formula  case  theory  remark  XPS chemical shift ΔE_b of the Ga 2p level relative to its mean in the defect-free film [eV]
amorphous-phase InGaZnO₄  Ga atom (with a share of the trapped electrons; neighbours O at 1.87, 1.90 and 1.93 Å; nearest metal Zn at 2.62 Å; 1.82 Å from the defect) at an O vacancy (charge 0; the missing O was bonded to 1 Ga and 3 Zn; nearest metals Zn at 1.7 Å, Zn at 1.8 Å, Ga at 1.8 Å, Zn at 2.6 Å and In at 3.4 Å)  r²SCAN ΔSCF  not checked against measurements; a learned potential made the glass  -0.22